TaSn3S5TeSe2 (Pm)
functional: r2SCAN meta-GGA
remark: doubtful: it includes the strain energy of another functional's geometry
mixing enthalpy with respect to Pm TaSn3S5Se3 and Pm TaSn3S5Te3: 6.705 meV/atom